Calculated properties

Formula  Symmetry  Case  Functional  Result
Sn3ZnO4  No. 6  -  DD-RSH-CAM  theoretical energy band gap 1.50 eV
NbMoSe3Te  No. 44  -  rev-vdW-DF2  E_f -0.67 eV atom⁻¹
La2RuFeSi4  No. 38  (010) surface, 4.2-Å-thick slab  PBEsol+DMFT  highest long-lived on-site d-electron moment in the paramagnetic (PM) phase 0.663 Bohr magnetons; maximum instantaneous local moment of a d shell 1.829 Bohr magnetons; effective mass enhancement 1.325
Ru2IrCo4  No. 8  -  MVS  net magnetic moment μ 1.20 μB/atom
Ni7In3  No. 12  (010) surface, 3.8-Å-thick slab  r²SCAN  surface formation energy 1.58 J/m^2
BaMgAsH  No. 129  -  BEEF-vdW  E_f -0.84 eV atom⁻¹
potassium dithiomolybdate  No. 15  -  HSE  theoretical largest Eg near the Fermi energy 2.920 eV; theoretical HOMO-LUMO energy gap ΔEHL 2.920 eV
Cd2Zn2Se3Te  No. 5  bismuth atom occupying a tellurium lattice site, 1/4 substitution  BEEF-vdW  theoretical HOMO-LUMO energy gap ΔEHL 0.000 eV